Calculated properties

## Ta(C2H4)(CH3)3Cl adsorbed on Al-terminated Al3Ta(110)
rev-vdW-DF2 results
r(Ta–H) within the adsorbate: 2.23 angstrom
r(Ta–Cl) within the adsorbate: 2.63 angstrom